Calculated properties

Q: What does r²SCAN on HSE06 geometries give for Si_Hf-S_O in m-HfO2 (charge +1, spin 1/2, on the O site with 4 Hf at a mean 2.20 Å, about C1 symmetry, nucleus: O with 3 Hf at 2.03 to 2.15 Å, 3.14 Å from the atom with the most spin) (remark: this charge is never the stable one; in a test radical the isotropic part was over 25% off the all-electron value)?
A: The ¹⁷O A_iso is -7.54 MHz and the anisotropic part b of the ¹⁷O hyperfine interaction (A∥ = a_iso + 2b) is -4.35 MHz.

Q: What does PBEsol on HSE06 geometries give for Y_Al-C_O in sapphire (Al2O3) (charge -1, spin 1/2, about C1 symmetry, nucleus: O with 4 Al at 1.85 to 1.96 Å, 2.65 Å from the atom with the most spin)?
A: The ¹⁷O A_iso is -22.2 MHz, the anisotropic part b of the ¹⁷O hyperfine interaction (A∥ = a_iso + 2b) is -4.64 MHz, the ¹⁷O quadrupolar coupling constant CQ is 1.96 MHz and the Voronoi spin population of the atom is 0.033 electrons.